Calculated properties

Calculations on Tm3Mn2Ni11C2 (Cmmm) with PBE yield a lattice constant a of 4.930 angstrom, a unit-cell parameter b of 8.631 angstrom and a unit-cell edge length c of 10.79 angstrom.
Calculations on Bi₂FeO₆Sc (R3) (biaxial ε∥ = -2.4%, (0001) plane) with PBEsol yield a net magnetic moment μ of 0.5 μB/atom.
With PBEsol, we obtain for Al₂GaN₃ (P3m1) (uniaxial [0001] strain of +1%) (remark: doubtful) a harmonic average of the effective mass of holes over crystal directions of 0.565 mₑ.
Calculations on CoNiSSe (P-6m2) with PBE yield a density of states within about 0.4 eV of the Fermi energy of 0.864 states/eV per atom.